{"compound": "Ga5N3As2", "space_group": "R3m", "method": "PET-OMat-S (machine-learned potential)", "volume [Å³ per atom]": 16}